Crystal & System & Functional & Remark & Isotropic hyperfine parameter a for ²⁷Al [MHz] & ²⁷Al anisotropic hyperfine constant b (A∥ = a + 2b) [MHz] \\
\hline
2H-AlN & substitutional sulfur impurity at the nitrogen site complexed with a substitutional magnesium impurity at the aluminum site, charge +1, spin 1/2, about Cs symmetry, nucleus: Al with 4 N at 1.87 to 1.90 Å, 4.63 Å from the atom with the most spin, mean of 2 alike & DD-PBE0 on HSE06 geometries & the isotropic part lacks core polarization & -1.53 & 1.13 \\